Calculated properties

ScAu₄Zn₂Al [No. 166] by r2SCAN -> volume 17 Å³ per atom
La₃Ni₄Si₂ [No. 12] by r2SCAN -> volume 20 Å³ per atom